{"formula": "otherwise clean Si0.5Ge0.5(001)-2×1, strained to the lattice of Si (−2.0%)", "case": "reaction SiH2CH3* → SiH2* + CH3* (decomposition of an adsorbed fragment; the group's CH3 moves to a surface Si atom that is two bonds from its site, and its Si atom bonds to a surface Ge atom that is two bonds from its site) at the two atoms of one dimer (Si-SiH2CH3 and Si-H), 2.36 nm² cell", "xc": "transition-state theory on rev-vdW-DF2//r2SCAN+rVV10", "remark": "r2SCAN+rVV10 missed its lab check on barriers; a lower path may exist; a state with two lone dangling bonds may have a lower, spin-polarized form; may be too high, as neighbouring dimers tilt alike at a saddle; one random arrangement of the alloy; the reference surface relaxed to a lower form", "log10 of the rate constant of crossing the barrier in s⁻¹ (400 °C)": 3.1, "log10 of the rate constant of crossing the barrier in s⁻¹ (600 °C)": 5.1, "log10 of the rate constant of crossing the barrier in s⁻¹ (800 °C)": 6.4, "log10 of the rate constant of crossing the barrier in s⁻¹ (1000 °C)": 7.3}
{"formula": "NbB2 (niobium diboride)", "sg": "P6/mmm, No. 191", "case": "silver dopant on a niobium site (Ag_Nb)", "xc": "optB86b-vdW on r2SCAN geometries", "remark": "not checked against measurements", "solution energy (against bulk Ag and bulk Nb) [eV]": 4.28}
{"formula": "hydroxyl-terminated hexagonal La2O3(0001) with a surface OH density of 10.0 nm⁻²", "case": "surface O atom (bonded to H and 2 La; accepting an H bond from O; 0.2 Å above the adsorbate-free surface's top heavy atom) beside intact adsorbed HCOOH, surface concentration Γ = 0.83 nm⁻²", "xc": "r2SCAN ΔSCF on r2SCAN+rVV10 geometries", "remark": "its lab check passed, but had no case like this; one of several forms of this termination; the surface is metastable, as it has a lower form; the substrate's O line converged slowly; at best metastable, as a reacted form is lower; a bond of the surface opens; a little less sure, as it converged slowly", "core-level O 1s binding-energy shift (relative to the substrate's own line) [eV]": 2.49, "final-state (screening) part of the O 1s shift (relative to the substrate's own line) [eV]": 1.50}
{"formula": "oxidation of the Si-Si bond in the silicon cluster model Si(SiH3)F2-SiH3 by H2O2 in aqueous solution", "case": "stepwise oxidation mechanism, 6 additional explicit waters, etchant concentration 1 mol/L", "xc": "LC-ωPBE-D3(BJ)/SMD//B3LYP-D4", "remark": "this method missed its lab check", "Gibbs energy of the reactant complex relative to the separated reactants (25 °C) [kJ/mol]": 27.3, "Gibbs energy of the intermediate relative to the separated reactants (adduct, 25 °C) [kJ/mol]": 31.2, "Gibbs energy of the second transition state relative to the separated reactants (Si-O forms, Si-Si breaks, O-O breaks and 2 H transfers, 25 °C) [kJ/mol]": 85.0, "Gibbs energy of the product complex relative to the separated reactants (25 °C) [kJ/mol]": -515.7}